Computed values

## substitutional Ti on the Si site at the Si-terminated CoSi2(111)/Ta-terminated WC-type TaN(0001) coincidence interface, areal solute density 1/0.86 nm⁻², commensurate 7:12 surface cells, θ = 10.9°, ε(TaN) = -2.2%, -2.2%
DFT-r2SCAN results
remark: not checked against measurements; an idealized interface, with no sites tried inside the TaN; the conductor would break within itself first
energy of segregation to the TaN free surface created by fracture, from a substitutional site in bulk CoSi2 (negative if exothermic): 2.00 eV